Computed values

atomic F adsorbed on fluorinated monoclinic HfO2(001), with 7.6 bridging F per nm², coverage 0.95 per nm²
functional: ωB97M-V//r2SCAN+rVV10
remark: not checked against measurements; one of several forms of this termination; the surface is metastable, as it has a lower form
E_ads (negative for stable adsorption): -2.08 eV
binding energy relative to ½ F2 (negative = more stable than ½ F2): -1.26 eV

thermal ALD of ruthenium on Ru(0001) with [RuCl2(CO)3]2 as the precursor, followed by NH3 and then H2, doses: 10 Pa for 2 s then 100 Pa for 10 s then 100 Pa for 10 s, with 5 s purges
functional: a mean-field microkinetic model on RPBE//rev-vdW-DF2 (worse than guessing on published processes)
remark: this model missed its lab check; the model has no sink for the precursor's carbon, so any that stays limits growth; no sign that the precursor is stable
upper bound of the ALD temperature window, 50–400 °C scan: 375 °C

Ge dangling bond back-bonded to three O atoms near the GeO2/Ge(001) interface, 3.7 Å into the amorphous GeO2 from interface 2, total charge 0, reaction: Ge• + H2 → Ge-H + H
functional: r2SCAN + transition-state theory with a kT/h prefactor
remark: one path at one site in one model; not checked against measurements
order of magnitude, log10(k/s⁻¹), of the forward rate with zero-point vibrational energy correction at 125 °C: -1.2
order of magnitude, log10(k/s⁻¹), of the forward rate with zero-point vibrational energy correction at 400 °C: 4.8

W2N (ditungsten nitride) [I4_1/amd], migration of the Ta interstitial
functional: PBEsol on r2SCAN geometries
remark: not checked against measurements; the host's order may not be its lowest
true interstitial energy above the ground-state configuration on a host lattice site: 1.10 eV

amorphous In-Ga-Zn-O (In:Ga:Zn = 1:4:1), Ga atom (bonded to 6 O; 3.15 Å from the defect) at an O vacancy holding two H (charge 0; as two H on metals; the missing O was bonded to 1 In and 2 Ga; nearest metals Ga at 2.1 Å, Ga at 2.4 Å, In at 2.5 Å, Ga at 2.9 Å and Ga at 3.3 Å)
functional: DFT (r2SCAN)
remark: not checked against measurements; a learned potential made the glass; with the core hole its sign may differ
initial-state Ga 1s binding energy relative to the average for gallium in the defect-free film: 0.06 eV
initial-state chemical shift of the Ga 1s XPS binding energy from the same atom's defect-free value: 0.28 eV

a-InGaZnO4 at a low density of 5.24 g/cm³, Ga atom (bonded to 4 O; 3.39 Å from the defect) at an O vacancy (charge +2; the missing O was bonded to 2 In and 2 Zn; nearest metals In at 2.0 Å, Zn at 2.2 Å, Zn at 2.3 Å, Ga at 3.4 Å and Ga at 3.8 Å)
functional: DFT (r2SCAN)
remark: not checked against measurements; a learned potential made the glass; includes a lasting rearrangement of the glass; without the cell's charged background, about 0.2 eV higher per unit of positive charge; with the core hole its sign may differ
initial-state Ga 1s binding energy relative to the average for gallium in the defect-free film: 0.37 eV
initial-state chemical shift of the Ga 1s XPS binding energy from the same atom's defect-free value: 0.20 eV

SiC (carborundum) [F-43m], Al dopant on the Si sublattice at the C-core Lomer dislocation (pure edge), Burgers vector 1/2⟨110⟩, line along ⟨110⟩, glide plane (001), core structure: 5/7 ring, one defect per 12.3 Å of line
functional: DFT (r2SCAN)
remark: the crystal between the cell's cores is strongly sheared
Al nearest-neighbour distance at the dislocation core (q = -1): 2.03 Å
net atomic charge of Al at the dislocation core from Löwdin population analysis, charge state -1: 0.79 e
lowest-energy site to core center distance (q = -1): 3.1 Å
excess Voronoi cell volume in the defect-free core at its preferred segregation site (charge state -1): 19.8 %

BuNH2 adsorbed on bare β-Mo2N(001), coverage 0.69 per nm², intact
functional: r2SCAN+rVV10
remark: the surface is metastable, as it has a lower form
shortest bond length between an N atom of the adsorbate and an Mo atom of the surface: 2.28 Å
maximum adsorption-induced C–N bond length change: 0.023 Å
maximum adsorption-induced C–H bond length change: 0.013 Å
largest C-C bond length change upon adsorption: -0.010 Å